crystal; space group; case; method; remark; result
copper; Fm-3m; Cu-site Pd impurity at the 60° dislocation (b = 1/2⟨110⟩), 1/2⟨110⟩(111) slip system, dislocation line along ⟨110⟩, one defect every 7.6 Å along the dislocation; RPBE on PBEsol geometries; the same calculation in r2SCAN missed its lab check; defect–dislocation binding energy, positive for attraction 0.13 eV
free-standing (110) slab of polar orthorhombic (Pca21) ZrO2 with 8 cation layers; -; polarization along c, H2O adsorbed on both sides, 2 per side per 37 Å² surface cell; r2SCAN+rVV10; not checked against measurements; "polar displacement at the film center normalized to the bulk value (along the bulk polar direction) 93 %; magnitude of the in-plane cation–anion polar displacement at the film center 0.268 angstrom; magnitude of the cation off-centring relative to the anions, perpendicular to the surface, at the centre of the film 0.000 angstrom"
a-InGaZnO (In:Ga:Zn = 4:1:1); -; metal with a share of the trapped electrons at an O vacancy (charge 0); LAK on r2SCAN geometries; "such values missed their lab check, which had only other elements; a learned potential made the glass; some sites may ionize in a larger cell; some sites aren't minima in HSE06; some sites include a lasting rearrangement of the glass"; "¹¹⁵In C_Q magnitude (mean of 16 In sites) 236 MHz; smallest absolute ¹¹⁵In quadrupole coupling constant C_Q among 16 sites where the atom is In 112 MHz; maximum magnitude of the ¹¹⁵In quadrupolar coupling constant C_Q over 16 In sites 329 MHz; ¹¹⁵In C_Q magnitude std. dev. (1σ, 16 In sites) 65 MHz; average magnitude of C_Q = e²qQ/h for ¹¹⁵In over the 11 sites with In–O coordination number 4 256 MHz; average magnitude of C_Q = e²qQ/h for ¹¹⁵In over the 3 sites with In–O coordination number 5 195 MHz"
face-centered cubic metallic rhodium; -; substitutional Si (SiRh); DFT (r2SCAN); the same calculation in PBEsol missed its lab check; "relaxation volume -1.7 Å³; slope of the defect formation energy versus biaxial strain in the (111) plane (tensile positive) 44 meV/%; formation energy change per unit tensile strain under [100] uniaxial stress 12 meV/%"
beta-gallia; C2/m; Si-vacancy pair (SiGa–VGa), most stable configuration on the diffusion path; hybrid DFT (HSE06); "depends on the cell's size; a rival form or path lies close; not checked against measurements"; "algebraically smallest eigenvalue of Pij, the elastic dipole tensor, in the -2 charge state with EF at the valence-band edge (positive if the crystal expands) -21.4 eV; intermediate principal double-force moment of the defect (elastic dipole, positive = expansive), charge -2, Fermi level at the top of the valence band -0.1 eV; highest elastic dipole principal value for the defect with charge -2, Fermi level at the top of the valence band (expansion positive) 2.9 eV"
first transition state in the aqueous cleavage of the Si-C bond of Si(OSiH3)3-CH3 (a cluster model of a low-k organosilicate) by water (helped by ethylenediamine); -; "3 further explicit waters, etchant at 1 mol/L, associative path; at this point: Si-O forms and H transfer"; B3LYP-D4/C-PCM; -; "Si–C(leaving group) distance 1.862 angstrom; absolute value of the imaginary frequency 386 cm⁻¹; bond-forming Si–O distance 2.090 angstrom; angle between the forming bond and the leaving-group bond 85 deg"
F on O's site in amorphous In-Ga-Zn oxide (In:Ga:Zn = 2:1:1); -; at an O site originally bonded to Ga at 1.86 Å, Ga at 1.88 Å, Zn at 2.10 Å, In at 2.14 Å; DD-PBE0; "a learned potential made the glass; not checked against measurements; one site in one model"; "reaction energy for filling the oxygen vacancy with ½F2 (charge state 0 → +1, Fermi level at the CBM, negative if favorable) -3.86 eV; reaction energy for filling the oxygen vacancy with ½F2 (charge state +2 → +1, Fermi level at the CBM, negative if favorable) -4.78 eV"
amorphous SiO2 with 4.1 OH/nm²; -; "reaction Mo(cht)(CO)3 → Mo(cht)(CO)2* + CO (Mo(cht)(CO)3 = tricarbonyl(cycloheptatriene)molybdenum) at a full inhibitor layer of acetic acid (bound by AcOH + OH* → C2H3O2* + H2O; 3.4 per nm²), 1.45 nm² of surface per supercell"; r2SCAN+rVV10; "not checked against measurements; a spectator ligand has slipped on or left its metal; one patch of a glass that a learned potential made; the separated products may be too high; the slab has a lower form"; reaction energy between isolated reactants and isolated products 1.75 eV